DFT results

compound; symmetry; case; functional; remark; result
WSn₂S₃Te₂Se; Cm; -; MS0; -; N(E) within ~0.2 eV of E_F 0.517 states/eV per atom
sodium scandium titanium oxide Na₂ScTiO₄; P2/m; +2.4% biaxial strain in the (001) plane; DFT (r2SCAN); -; "d_max from Ti to its first coordination shell 2.117 angstrom; lattice strain perpendicular to the (001) planes -1.559 %"
magnesium zirconium lead oxide Mg₂ZrPbO₆; R3; -; hybrid DFT (HSE06); -; conduction-band effective mass 0.57 mₑ
intermetallic AgAuIn₈; C222; -; MACE-MPA-0 (machine-learned potential); without LO-TO splitting; maximum zone-center phonon frequency (no LO-TO splitting) 132 cm-1
magnesium lead zinc telluride Mg₂PbZnTe₄; Pm; +1.5% uniaxial strain along [100]; TPSSh; -; "strong-absorption edge at α = 10 × 10⁴ cm⁻¹ 2.470 eV; reflectance at 589 nm 28.23 %; n(589 nm) 3.267; extinction coefficient at 589 nm 0.046; n(193 nm) 1.661; extinction coefficient at 193 nm 2.140"
intermetallic Ag₃HfRh₈; P3m1; -; DFT (PBEsol); -; bulk modulus B_0 211 GPa
U₄B₃C₅; Pmm2; +2.4% uniaxial strain along [100]; DFT (r2SCAN); -; "d_max from C to its first coordination shell 1.576 angstrom; mean transverse strain ε_trans -0.572 %"
hafnium oxide Hf₄O₅; I4/m; -; DFT (r2SCAN); -; N(E) within ~0.2 eV of E_F 0.296 states/eV per atom
nickel aluminum phosphide Ni₁₂AlP₃; P4/mmm; at 3 GPa; DFT (PBEsol); -; N(E) within ~0.4 eV of E_F 0.731 states/eV per atom
GaAlAsSb; P2/m; on the lattice of GaAlPSb; DFT (PBEsol); -; calculated band gap E_g 0.00 eV
intermetallic AgInAl₅; P4/mmm; -; PET-MAD-S 1.6 (machine-learned potential); -; bulk modulus B_0 70 GPa
intermetallic TaNb₅Mo₆; Immm; +3% biaxial strain in the (100) plane; DFT (PBEsol); -; "N(E) within ~0.4 eV of E_F 0.713 states/eV per atom; strain energy per atom 27.84 meV per atom; mean in-plane stress (negative in compression) 8.970 GPa"